DFT results

According to HSE06 ΔSCF on r2SCAN+rVV10 geometries, a surface In atom (bonded to 4 O, and to 2 F of the adsorbate; 1.1 Å below the adsorbate-free surface's top heavy atom; one of 2 alike) beside reacted MoF6 (split into F5MoO (with O from the slab, on In) and F (on In)) on fluorinated bixbyite In2O3(111) at a bridging F coverage of 3.4 nm⁻² (coverage 0.56 per nm²) (remark: its lab check passed, but had no case like this; other products may be lower) has a binding energy offset of the indium 3d5/2 photoemission peak from the substrate's own peak of 0.44 eV.